Rb2AsOF5 (space group I4mm)
functional: SevenNet-l3i5 (machine-learned potential)
formation energy: -2.38 eV/atom

CuBa2O4 (space group I4/mmm)
functional: r²SCAN
formation energy: -1.94 eV/atom

InAl3Sb4 (space group I-42m)
functional: PET-OMAD-S+D3(BJ) (machine-learned potential)
formation energy: -0.02 eV/atom

Zr3AgAu5Al3 (space group Imm2)
functional: PET-OMat-S (machine-learned potential)
formation energy: -0.51 eV/atom

ordered InAs0.8Sb0.2 (space group Imm2)
functional: HSE06
remark: doubtful: it includes the strain energy of another functional's geometry
formation energy: -0.33 eV/atom

Mg7S3Te4 (space group Imm2)
functional: MACE-MPA-0 (machine-learned potential)
formation energy: -1.08 eV/atom

MoTiS2Se2 (space group P-6m2)
functional: RPA@r2SCAN
formation energy: -1.04 eV/atom

Fe2V (space group I4/mmm)
functional: LDA
remark: doubtful
formation energy: -0.13 eV/atom

AlPdNiMg (space group I4/mmm)
functional: r²SCAN
formation energy: -0.60 eV/atom

ZnCaLi2Rb2Se4 (space group C222)
functional: r2SCAN+D3(BJ)-ATM
formation energy: -1.45 eV/atom

Fe4ZrMg (space group F-43m)
functional: r²SCAN
formation energy: -0.04 eV/atom

Sn2Zn3SiP6 (space group C2)
functional: HSE06
formation energy: -0.28 eV/atom